* Cs2LiCmCl6 (space group Fm-3m, No. 225): r2SCAN+rVV10 shifted to the HSE06 gap zero-frequency electronic refractive index 1.71, ε_inf 2.92, index of refraction at 589 nm 1.73, Abbe number 50, energy at which direct absorption first reaches 1 per micrometre 6.25 eV, computed absorption onset relative to the band gap 0.16 eV
* FrCl4F (space group C2/m, No. 12): r2SCAN+rVV10 shifted to the HSE06 gap zero-frequency electronic refractive index 1.74, ε_inf 3.04, index of refraction at 589 nm 1.80, static electronic birefringence 0.695, Δn at 589 nm 0.810, energy at which direct absorption first reaches 1 per micrometre 3.87 eV
* Fr2NaMoI6 (space group Fm-3m, No. 225): r2SCAN+U+rVV10 shifted to the HSE06 gap zero-frequency electronic refractive index 2.03, ε_inf 4.11, index of refraction at 589 nm 2.13, energy at which direct absorption first reaches 1 per micrometre 3.06 eV, computed absorption onset relative to the band gap 0.50 eV, energy at which direct absorption first reaches 10 per micrometre 3.32 eV
* Cs3TmSc2Te6 (space group C2/m): r2SCAN+rVV10 shifted to the HSE06 gap zero-frequency electronic refractive index 2.57, ε_inf 6.61, index of refraction at 589 nm 2.99, static electronic birefringence 0.151, Δn at 589 nm 0.369, energy at which direct absorption first reaches 1 per micrometre 2.36 eV